{"compound": "Cr2Ir9Ni", "space_group": "P4/mmm, No. 123", "method": "r2SCAN", "remark": "metallic, and in good metals electrons carry most of the heat", "K/G": 1.57, "longitudinal wave speed c_L [km/s]": 5.49, "transverse speed of sound [km/s]": 3.22, "average sound velocity [km/s]": 3.57, "Debye temperature [K]": 445, "minimum phonon thermal conductivity [W/(m K)]": 1.2}
{"compound": "CoC4O4·6H2O", "space_group": "P21/c, No. 14", "method": "r2SCAN+U+rVV10", "hole effective mass m_h* at 24° to the [101] axis [m0]": 12, "hole effective mass m_h* at 8° to the [10−1] axis [m0]": 26, "hole effective mass along b [m0]": 37}
{"compound": "SrZnZr2N4", "space_group": "Cmcm", "method": "r2SCAN shifted to the HSE06 gap", "refractive index for 589 nm light polarised parallel to the a-axis": 3.32, "n (E ∥ b, λ = 589 nm)": 3.09, "RI at 589 nm (along c)": 2.89}
{"compound": "As2Cs2KY", "space_group": "Ibam, No. 72", "method": "HSE06", "theoretical minimum direct band gap [eV]": 1.87, "theoretical band gap with SOC [eV]": 1.83}